Simulation summary

## AlB2-type TiB2 (P6/mmm), (10-11) surface, 10.1 Å film
hybrid DFT (HSE06) results
work function Φ: 4.55 eV
measured: TiB2 (P6/mmm): work function 4.1 eV (298 K)

## MgZnGa (P-6m2), (11-20) surface, 13.0 Å film
MS-PBEl results
work function Φ: 4.15 eV

## MoAlSb (I4mm), (100) surface, 8.6 Å film
DFT (LDA) results
work function Φ: 4.57 eV

## BaMg (P4/mmm), (110) surface, 12.2 Å film
HSE12s results
work function Φ: 2.49 eV

## AgTeI (C2/m), (010) surface, 8.4 Å film
DFT (r2SCAN) results
work function Φ: 5.33 eV

## PtPdTe2Se2 (P21/c), (010) surface, 13.0-Å-thick slab
TASK results
work function Φ: 4.78 eV

## CoNiAs (P-62m), (10-10) surface, 10.4 Å film
DFT (PBEsol) results
work function Φ: 4.87 eV

## TaNbC (P3m1), (11-20) surface, 7.8 Å film
optB86b-vdW results
work function Φ: 3.77 eV

## Zr3TiS8, P substituting for S (next to 1 Ti and 2 Zr) in a sheet, 1 in 24
DFT (r2SCAN) results
work function Φ: 6.65 eV

## Ti2NbPd (P4/mmm), (110) surface, 11.2 Å film
SOGGA results
work function Φ: 4.19 eV

## Pt7Cu4 (P-1), (010) surface, 4.6-Å-thick slab
vdW-DF-cx results
work function Φ: 5.46 eV

## Y4PdZn2Al, (10-10) film, about 7 Å thick ({211} on the underlying cubic axes), with Sn for the outermost Al
vdW-DF2 results
work function Φ: 2.84 eV

## Au2Sn2Sb (Cmc21), (010) surface, 12.6-Å-thick slab
DFT (r2SCAN) results
work function Φ: 4.43 eV

## Eu2O2S (P-3m1), (11-20) surface, 5.8-Å-thick slab
DFT (PBEsol) results
work function Φ: 4.02 eV

## Tl2WCl4Br2 (C2/m), (001) surface, 11.4-Å-thick slab
DFT (PBEsol) results
work function Φ: 4.52 eV

## Pt2ZnGa2, (100) slab, slab thickness of about 14 Å, surface indexed in the ordered cell
DFT (r2SCAN) results
work function Φ: 4.95 eV

## AgZn4 (C2/m), (001) surface, 5.5-Å-thick slab
hybrid DFT (HSE06) results
remark: doubtful
work function Φ: 3.90 eV

## Y2Co2Zn (Immm), (100) surface, 4.0-Å-thick slab
DFT (r2SCAN) results
work function Φ: 3.05 eV

## SrAg3Ga2 (C2/m), (100) surface, 14.8-Å-thick slab
HSEsol results
work function Φ: 3.32 eV

## Mg5Bi, (10-10) film, about 8 Å thick ({11-20} on the underlying hexagonal axes), with In for the outermost Mg
hybrid DFT (HSE06) results
work function Φ: 3.82 eV

## Ba2SrCa (F-43m), (110) surface, 13.3-Å-thick slab
DFT (r2SCAN) results
work function Φ: 2.54 eV

## PdSbF6 (Fm-3m), (001) surface, 12.5-Å-thick slab
WC results
remark: doubtful: this method may have relaxed the cell to another structure than the given one
work function Φ: 7.64 eV

## MgIn2 (P-62m), (10-10) surface, 4.8-Å-thick slab
DFT (LDA) results
work function Φ: 3.67 eV

## SrCu2Sn (P63/mmc), (11-20) surface, 8.8-Å-thick slab
rev-vdW-DF2 results
work function Φ: 3.79 eV

## CoAuSn4, (10-10) film, about 8 Å thick ({211} on the underlying cubic axes), with Bi for the outermost Sn
DFT (PBEsol) results
remark: doubtful: a label or description may not fit the structure that was computed
work function Φ: 4.26 eV

## Pd2Te2SeS, Br substituting for Se in a sheet, 1 in 4
rVV10 results
remark: doubtful
work function Φ: 6.13 eV

## Ir2RhCo3 (P3m1), (11-20) surface, 5.3-Å-thick slab
DFT (PBEsol) results
work function Φ: 4.83 eV

## Ti3InN (C2/m), (100) surface, 17.7-Å-thick slab
DFT (r2SCAN) results
work function Φ: 3.91 eV

## SrRuSi3 (I4mm), (100) surface, 4.2 Å film
DFT (r2SCAN) results
work function Φ: 3.67 eV

## Sr2TaO4 (I4/mmm), (100) surface, 10.0-Å-thick slab
DFT (PBEsol) results
work function Φ: 2.62 eV

## Mg2ZrIr3 (Cmmm), (010) surface, 6.7-Å-thick slab
r2SCAN+SOC results
work function Φ: 4.52 eV

## Ni5In (Cmmm), (100) surface, 3.6 Å film
DFT (PBEsol) results
work function Φ: 4.73 eV